First-principles data

We ran PBEsol+DMFT on orthorhombic CrInSe₃ (Cmc2₁) and found that its largest long-lived d-shell local moment in the paramagnetic state is 3.285 Bohr magnetons and its max. d-shell μ_inst is 3.480 Bohr magnetons.
When rhombohedral Zr₂TaSe₆ (R3̄) is calculated with LDA (remark: doubtful: the average over energy may be far from the value at the Fermi level itself, and can even change the other way), the density of states N(E) averaged over approximately E_F ± 0.2 eV is 0.418 states/eV per atom.